Simulation summary

compound, space group, method, remark, formation energy [eV/atom]
Ba2AgAu4Sb3, P-4m2, optB88-vdW, doubtful: it includes the strain energy of another functional's geometry, -0.57
AuNaCl4, P21/c, PET-OMAD-S+D3(BJ) (machine-learned potential), -, -0.91